We ran PBEsol on w-GaN:La with La at 8.33% of cation sites ((0001) film at -3% biaxial strain, one quasi-random Ga44La4N48 cell) (remark: not checked against measurements) and found that its thickness-extensional coupling factor squared, k_t² is 0.7 %.
When interstitial C next to interstitial C in C (Fd-3m) (charge +1, spin 1/2, about C2h symmetry, nucleus: C with 4 C at 1.41 to 1.60 Å, 1.98 Å from the atom with the most spin, mean of 2 alike) is calculated with HSE06, the smallest-magnitude principal value of the ¹³C hyperfine tensor is 30.4 MHz, the principal ¹³C hyperfine coupling constant of intermediate magnitude is 31.1 MHz, the ¹³C hyperfine tensor eigenvalue with the largest absolute value is 38.6 MHz and the core-polarization contribution to the ¹³C isotropic hyperfine coupling constant is -1.20 MHz.
When one H atom captured by the V monovacancy in VC (#225) is calculated with r2SCAN (remark: not checked against measurements; run without spin, though r2SCAN would give the crystal moments; the lone vacancy reconstructs, with host C displaced off the lattice sites), the common logarithm of the vacancy content per matrix atom that puts half of the H in H–vacancy complexes at 100 °C is -29.2, the common logarithm of the vacancy content per matrix atom that puts half of the H in H–vacancy complexes at 400 °C is -16.1 and the common logarithm of the vacancy content per matrix atom that puts half of the H in H–vacancy complexes at 800 °C is -10.1.
When an O atom (bonded to 2 Ga and 1 Zn; 2.90 Å from the defect) at an O vacancy holding two H (charge 0; as two H on metals; the missing O was bonded to 1 Ga and 3 Zn; nearest metals Zn at 1.7 Å, Zn at 1.9 Å, Zn at 2.5 Å, Ga at 3.1 Å and In at 3.4 Å) in am-InGaZnO4 is calculated with r2SCAN (remark: not checked against measurements; a learned potential made the glass; with the core hole its sign may differ), the O 1s binding energy shift in the initial-state approximation, relative to the O mean in the pristine film is -0.62 eV and the initial-state O 1s core-level binding energy shift relative to the same atom in the defect-free structure is -0.08 eV.
When bis(1-dimethylamino-2-methyl-2-propoxo)tin adsorbed on bare Cu(111) (coverage 0.67 per nm², intact) is calculated with r²SCAN+rVV10 (remark: partly dissociated, with a bond stretched by over 18%), the shortest interfacial Sn-Cu bond, adsorbate Sn to substrate Cu is 2.48 angstrom, the shortest interfacial N-Cu bond, adsorbate N to substrate Cu is 2.32 angstrom, the shortest interfacial O-Cu bond, adsorbate O to substrate Cu is 2.19 angstrom, the largest Sn-N bond length change, adsorbed minus free molecule is 1.667 angstrom, the largest C-O bond length change, adsorbed minus free molecule is 0.026 angstrom and the largest Sn-O bond length change, adsorbed minus free molecule is -0.016 angstrom.
When a short-circuited SrRuO3/PbTiO3/SrRuO3 (001) capacitor with a tetragonal P4mm film and RuO2-terminated electrodes (17 cation planes thick, ending in PbO, at -1% biaxial strain, cubic perovskite SrRuO3 strained to fit the film, abrupt single-domain model, planes counted from the interface that the polarization points away from) is calculated with r²SCAN+rVV10 (remark: not checked against measurements), the average Bader charge of the cations in cation plane 7 is 1.43 e, the average Bader charge of the cations in cation plane 8 is 2.30 e, the average Bader charge of the cations in cation plane 9 is 1.43 e, the average Bader charge of the cations in cation plane 10 is 2.30 e, the average Bader charge of the cations in cation plane 11 is 1.43 e and the average Bader charge of the cations in cation plane 12 is 2.30 e.
When an O atom (bonded to 1 Ga and 3 Zn; 3.44 Å from the defect) at interstitial H (charge -1; as a hydroxyl; nearest metals Ga at 2.2 Å, Ga at 2.4 Å, Zn at 2.4 Å, Zn at 2.6 Å and Zn at 2.7 Å) in amorphous ternary oxide containing gallium and zinc in a mole ratio of 1 to 1 is calculated with HSE06 on r²SCAN geometries (remark: such values missed their lab check; a learned potential made the glass; metals trap two of the electrons, and in HSE06 such forms are almost never as stable as charge +1; includes a lasting rearrangement of the glass; the sign means little, as η is near 1), the NQCC C_Q for ¹⁷O is 2.32 MHz.
We ran LAK on r²SCAN geometries on an In atom (bonded to 6 O; 2.82 Å from the defect) at an O vacancy holding one H (charge -1; as H on metal; the missing O was bonded to 4 In; nearest metals Ga at 1.6 Å, In at 2.2 Å, In at 2.3 Å, In at 2.6 Å and In at 3.7 Å) in amorphous ternary oxide containing indium and gallium in a mole ratio of 3 to 1 (remark: such values missed their lab check, which had only other elements; a learned potential made the glass; it may ionize in a larger cell; metals trap two of the electrons, and in HSE06 such forms are almost never as stable as charge +1) and found that its QCC C_Q for In-115 is 132 MHz.
When SiHBr2 → SiBr2 + H (gas phase) is calculated with B2GP-PLYP-D3(BJ)//ωB97X-D3(BJ) (remark: not checked against measurements), the bond dissociation energy at 0 K is 2.01 eV.
When tetragonal P42/nmc ZrO2 with Ba and Nb substituting 3.12% and 6.25% of the cations, respectively (stress-free, one quasi-random Zr29Nb2BaO64 cell) is calculated with PBEsol (remark: not checked against measurements; the tetragonal cell is distorted, and is tetragonal only on average; the cell is held, and may deform if free), the orientationally averaged ε_∞ is 5.62.
We ran B3LYP-D4/C-PCM with no outer waters on the [ZnF(H2O)5]⁺ cation in water (octahedral, singlet) and found that its Zn-F distance is 1.933 angstrom, its length of the shortest Zn–OH₂ bond is 2.156 angstrom and its max. zinc–water bond length r(Zn–O_w) is 2.179 angstrom.
We ran r²SCAN+rVV10 on the reaction Si-H* + Ru(EtCp)2 → Si-Ru(EtCp)* + EtCpH (Ru(EtCp)2 = bis(ethylcyclopentadienyl)ruthenium) at a full inhibitor layer of (dimethylamino)trimethylsilane (bound by SiMe3(NMe2) + H* → SiC3H9* + C2H7N; 3.4 per nm²), less one molecule per cell, on Si(100)-(2×1), with one OH and one H on each dimer, and every OH on the same side of the row (1.18 nm² cell) and found that its transition-state H–C distance (reacting atoms) is 1.54 angstrom, its transition-state Ru–Si distance (reacting atoms) is 2.60 angstrom, its transition-state Si–H distance (reacting atoms) is 3.25 angstrom, its shortest reacting Ru–C bond distance in the transition-state structure, of 5 is 2.09 angstrom and its longest reacting Ru–C distance at the TS (of 5) is 2.97 angstrom.